{"formula": "CaYCuSe2S(011) surface", "sg": "Cmcm, #63", "case": "terminated by Cu over Se, from the bulk band edges", "xc": "DFT (r2SCAN)", "electron affinity [eV]": 4.3}